{"compound": "Pt3Ge", "space_group": "C2/m, no. 12", "system": "(0 1 0) face, 11.7 Å thin film", "method": "DFT (PBEsol)", "average nearest-neighbor distance [Å]": 2.483, "height difference between the highest and lowest nuclei in the film [Å]": 11.10, "shortest interatomic contact [Å]": 2.401}
{"compound": "LaSbTe", "space_group": "P4/nmm, no. 129", "system": "(1 0 0) face, 6.5 Å thin film", "method": "DFT (PBEsol)", "average nearest-neighbor distance [Å]": 3.113, "height difference between the highest and lowest nuclei in the film [Å]": 4.402, "shortest interatomic contact [Å]": 3.055}
{"compound": "B1 CdO", "system": "(0 0 1) face, 11.9 Å thin film", "method": "DFT (PBE)", "average nearest-neighbor distance [Å]": 2.385, "height difference between the highest and lowest nuclei in the film [Å]": 9.569, "shortest interatomic contact [Å]": 2.380}
{"compound": "TbLaTe6", "space_group": "Amm2", "system": "sheet, 1 layer", "method": "PBE+D3(BJ)", "remark": "not the ground state", "average nearest-neighbor distance [Å]": 3.138, "distance between the outermost atomic planes [Å]": 9.250, "a-axis length [Å]": 4.352}